Calculations on an In atom (neighbours O at 2.07, 2.11, 2.14, 2.17 and 2.20 Å; nearest metal Zn at 3.06 Å; 2.31 Å from the defect) at an O vacancy (charge +2; the missing O was bonded to 2 In, 1 Ga and 1 Zn; nearest metals In at 2.3 Å, Zn at 2.4 Å, In at 2.5 Å, Ga at 2.8 Å and Zn at 3.3 Å) in amorphous InGaZnO4 with LAK on r2SCAN geometries (remark: such values missed their lab check, which had only other elements; a learned potential made the glass) yield an indium-115 quadrupolar coupling C_Q of 154 MHz and an asymmetry parameter η of the electric field gradient tensor of 0.14.